Calculated properties

At the DFT-r2SCAN level, Y on Al's site next to a vacancy of Al in wurtzite AlN in P63mc (charge -3, atom: Y with 5 N at 2.08 to 2.48 Å, part of the defect) shows a net Bader charge on Y in the ground state of 1.98 e.